Simulation summary

When an O atom (neighbours Ga at 1.84 Å (which has 5 O), Ga at 1.85 Å (4 O), Zn at 1.91 Å (4 O)) in InGaZnO4 in the amorphous phase (defect-free, quenched sample 7, 1 eV broadening, energy scale calibrated to ZnO's measured peak) is calculated with r2SCAN with a full core hole (remark: such values missed their lab check; a learned potential made the glass), the oxygen K-edge XAS onset (0.25 Mb cross-section threshold) is 533.13 eV, the spectral centroid Ec of the oxygen K-edge absorption in the range 528 to 548 eV is 538.74 eV, the photon energy of the 1st of 2 absorption maxima at the oxygen K edge is 535.8 eV and the position of the 2nd of 2 oxygen K-edge absorption peaks is 538.1 eV.